First-principles data

The complex formed by Mg incorporated on the Si sublattice and a Si-on-C antisite defect in 4H-SiC (P6_3mc, hexagonal) (in its lowest form at each charge) was studied in DFT-r2SCAN (remark: not checked against measurements), where its charge-state transition level (+3/0) referenced to the VBM equals 0.68 eV, its shift per unit pressure of the (+3/0) defect level measured from the valence band edge, E_T − E_V equals 15 meV/GPa and its rate of change with pressure of E_C − E_T for the (+3/0) level equals -13 meV/GPa. Within DFT-HSE06, the complex formed by Nb incorporated on the Hf sublattice and S incorporated on the O sublattice in monoclinic HfO2 (in its lowest form at each charge) (remark: not checked against measurements) is found to have a charge-state transition level (0/-1) referenced to the VBM of 4.27 eV, a shift per unit pressure of the (0/-1) defect level measured from the valence band edge, E_T − E_V of 13 meV/GPa and a rate of change with pressure of E_C − E_T for the (0/-1) level of -13 meV/GPa.